Calculated properties

Pt₃NaB (P6/mmm); r2SCAN; density of states N(E) averaged over approximately EF ± 0.4 eV: 0.271 states/eV per atom